At the r²SCAN level, an As dopant on a Te site (As<sub>Te</sub>) (site 2 of 2) in Ge<sub>7</sub>S<sub>2</sub>Se<sub>3</sub>Te<sub>2</sub> in Cm (1-in-6 replacement) shows an a-axis lattice constant of 7.775 Å, a length of lattice vector b of 3.898 Å, a c-axis lattice parameter of 22.57 Å, a doped-site bond distance d<sub>avg</sub>, averaged over the 6 nearest neighbours of 2.838 Å and a relative change in volume per atom of -0.927 %.

At the PBEsol level, Mg<sub>2</sub>In<sub>7</sub>(0001) in P-31m (film 21.9 angstroms in thickness) (remark: doubtful: the k-mesh, or the interpolation on it, may be too coarse) shows an average DOS within approximately ±0.2 eV of the Fermi level of 0.378 states/eV per atom.

At the LAK level, Fr<sub>5</sub>RbH<sub>2</sub>Cl<sub>4</sub> in P3m1 (pair in the far arrangement) (remark: doubtful: it includes the strain energy of another functional's geometry) shows an energy change ΔE on forming the pair from isolated defects of 0.036 eV.

According to N12, a neutral interstitial Li atom (Li<sub>i</sub>) in CsMnTe<sub>2</sub> in P-1 (relative to the pure elements, supercell of 32 atoms) (remark: doubtful: it includes the strain energy of another functional's geometry) has an E<sub>f</sub> of -0.38 eV.

At the vdW-DF level, a Cu dopant on a Si site (Cu<sub>Si</sub>) in dimagnesium silicate in P-3m1 (1-in-6 replacement) shows a net spin magnetization integrated over the cell of 3 μB and a largest local spin magnetic moment μ<sub>spin</sub> of 0.957 μB.

At the PBEsol level, a neutral vacancy on the Bi sublattice (V<sub>Bi</sub>) in A15 Nb<sub>3</sub>Bi (32 atoms per supercell) shows an average DOS within approximately ±0.4 eV of the Fermi level of 0.969 states/eV per atom.

According to MACE-MPA-0 (machine-learned potential), Ta substituting for Ti in Hf3TiC4 in C2/m (1 in 6) has a ΔE<sub>sub</sub> of -0.24 eV.

At the optB86b-vdW level, TiW<sub>2</sub>Mn(1 1 0) in F-43m (film 10.8 angstroms in thickness) (remark: doubtful: it includes the strain energy of another functional's geometry) shows a surface energy per unit area of 3.21 J m⁻².